DFT results

[RPBE] an O vacancy near the interface of SiO2 on the polar faces of 4H-SiC, 2.6 Å into the amorphous SiO2 from interface 2, the C face, (000-1), of 4H-SiC against SiO2, total charge 0, reaction: Si-Si + H2O → Si-OH + H-Si (remark: one path at one site in one model; not checked against measurements): energy of the final state relative to the neutral site alone and H2O in the gas = -0.91 eV